First-principles data

Calculations on an isolated Mn atom adsorbed at the B-type ledge of Ru(0001) (triangular microfacet geometry) with transition-state theory on PBEsol (remark: the same calculation in r2SCAN+rVV10 missed its lab check on barriers; the search for paths was incomplete; a saddle lies slightly off the traced path; the prefactor is assumed, and may be tenfold off) yield a step-edge exchange rate per path for adatom descent at 25 °C of 0.0014 s⁻¹, a step-edge exchange rate per path for adatom descent at 100 °C of 1.6 s⁻¹, a step-edge exchange rate per path for adatom descent at 250 °C of 5100 s⁻¹ and a step-edge exchange rate per path for adatom descent at 400 °C of 440000 s⁻¹. Calculations on a single Co atom adsorbed at a close-packed step of Au(100) with transition-state theory on RPBE with r2SCAN+rVV10's prefactor (remark: the same calculation in r2SCAN+rVV10 missed its lab check on barriers; the prefactor is assumed, and may be tenfold off) yield a step-edge exchange rate per path for adatom descent at 25 °C of 1.3e+10 s⁻¹, a step-edge exchange rate per path for adatom descent at 100 °C of 4.1e+10 s⁻¹ and a step-edge exchange rate per path for adatom descent at 250 °C of 1.6e+11 s⁻¹. With transition-state theory on r2SCAN+rVV10, we obtain for an isolated Ti atom adsorbed at the B-type ledge of Mg(0001) (triangular microfacet geometry) (remark: this method missed its lab check on barriers; the adatom is metastable, as it's lower once it enters or rearranges the surface; the prefactor is assumed, and may be tenfold off; only a scale, as the barrier is under 3 kT) a step-edge exchange rate per path for adatom descent at 25 °C of 2.1e+12 s⁻¹, a step-edge exchange rate per path for adatom descent at 100 °C of 2.2e+12 s⁻¹, a step-edge exchange rate per path for adatom descent at 250 °C of 2.2e+12 s⁻¹ and a step-edge exchange rate per path for adatom descent at 400 °C of 2.3e+12 s⁻¹. With transition-state theory on PBEsol, we obtain for a single adatom of Pd at a step of type A (square microfacet) on Pt(111) (remark: the same calculation in r2SCAN+rVV10 missed its lab check on barriers; the prefactor is assumed, and may be tenfold off) a step-edge exchange rate per path for adatom descent at 25 °C of 68 s⁻¹, a step-edge exchange rate per path for adatom descent at 100 °C of 8700 s⁻¹, a step-edge exchange rate per path for adatom descent at 250 °C of 2.2e+06 s⁻¹ and a step-edge exchange rate per path for adatom descent at 400 °C of 4.8e+07 s⁻¹. Calculations on a single Bi atom adsorbed at a close-packed step of Nb(110) with transition-state theory on PBEsol (remark: the same calculation in r2SCAN+rVV10 missed its lab check on barriers; the prefactor is assumed, and may be tenfold off) yield a step-edge exchange rate per path for adatom descent at 25 °C of 0.013 s⁻¹, a step-edge exchange rate per path for adatom descent at 100 °C of 8.0 s⁻¹, a step-edge exchange rate per path for adatom descent at 250 °C of 13000 s⁻¹ and a step-edge exchange rate per path for adatom descent at 400 °C of 750000 s⁻¹. Calculations on a single adatom of Au at a step of type A (square microfacet) on Rh(111) with transition-state theory on PBEsol (remark: the same calculation in r2SCAN+rVV10 missed its lab check on barriers; the prefactor is assumed, and may be tenfold off) yield a step-edge exchange rate per path for adatom descent at 25 °C of 0.0025 s⁻¹, a step-edge exchange rate per path for adatom descent at 100 °C of 2.2 s⁻¹, a step-edge exchange rate per path for adatom descent at 250 °C of 5100 s⁻¹ and a step-edge exchange rate per path for adatom descent at 400 °C of 370000 s⁻¹. Calculations on an isolated Ti atom adsorbed at the B-type ledge of Pd(111) (triangular microfacet geometry) with transition-state theory on r2SCAN+rVV10 with PBEsol's prefactor (remark: this method missed its lab check on barriers; the adatom is metastable, as it's lower once it enters or rearranges the surface; the slab's magnetism may be an artefact; the prefactor is assumed, and may be tenfold off; only a scale, as the barrier is under 3 kT) yield a step-edge exchange rate per path for adatom descent at 400 °C of 3.5e+11 s⁻¹. Calculations on a single Zn atom adsorbed at a close-packed step of Al(100) with transition-state theory on RPBE with r2SCAN+rVV10's prefactor (remark: the same calculation in r2SCAN+rVV10 missed its lab check on barriers; the prefactor is assumed, and may be tenfold off) yield a step-edge exchange rate per path for adatom descent at 25 °C of 5700 s⁻¹, a step-edge exchange rate per path for adatom descent at 100 °C of 370000 s⁻¹, a step-edge exchange rate per path for adatom descent at 250 °C of 4.3e+07 s⁻¹ and a step-edge exchange rate per path for adatom descent at 400 °C of 5.9e+08 s⁻¹. With transition-state theory on r2SCAN+rVV10 with RPBE's prefactor, we obtain for a single Al adatom at a close-packed step of fcc Co(100) (remark: this method missed its lab check on barriers; the prefactor is assumed, and may be tenfold off) a step-edge exchange rate per path for adatom descent at 25 °C of 41 s⁻¹, a step-edge exchange rate per path for adatom descent at 100 °C of 7000 s⁻¹, a step-edge exchange rate per path for adatom descent at 250 °C of 2.5e+06 s⁻¹ and a step-edge exchange rate per path for adatom descent at 400 °C of 6.3e+07 s⁻¹. Calculations on a single Sn atom adsorbed at a close-packed step of Ag(100) with transition-state theory on r2SCAN+rVV10 (remark: this method missed its lab check on barriers; the prefactor is assumed, and may be tenfold off) yield a step-edge exchange rate per path for adatom descent at 25 °C of 3.4e+06 s⁻¹, a step-edge exchange rate per path for adatom descent at 100 °C of 5e+07 s⁻¹, a step-edge exchange rate per path for adatom descent at 250 °C of 1.1e+09 s⁻¹ and a step-edge exchange rate per path for adatom descent at 400 °C of 5.9e+09 s⁻¹. Calculations on a single Sb atom adsorbed at a close-packed step of W(110) with transition-state theory on r2SCAN+rVV10 (remark: this method missed its lab check on barriers; the slab's magnetism may be an artefact; the prefactor is assumed, and may be tenfold off) yield a step-edge exchange rate per path for adatom descent at 25 °C of 4e-17 s⁻¹, a step-edge exchange rate per path for adatom descent at 100 °C of 2.4e-11 s⁻¹, a step-edge exchange rate per path for adatom descent at 250 °C of 8.8e-05 s⁻¹ and a step-edge exchange rate per path for adatom descent at 400 °C of 0.39 s⁻¹. Calculations on a single In adatom at an A step (with a square microfacet) of Hf(0001) with transition-state theory on r2SCAN+rVV10 with PBEsol's prefactor (remark: this method missed its lab check on barriers; the slab's magnetism may be an artefact; the prefactor is assumed, and may be tenfold off) yield a step-edge exchange rate per path for adatom descent at 25 °C of 330 s⁻¹, a step-edge exchange rate per path for adatom descent at 100 °C of 31000 s⁻¹, a step-edge exchange rate per path for adatom descent at 250 °C of 5.4e+06 s⁻¹ and a step-edge exchange rate per path for adatom descent at 400 °C of 9.5e+07 s⁻¹.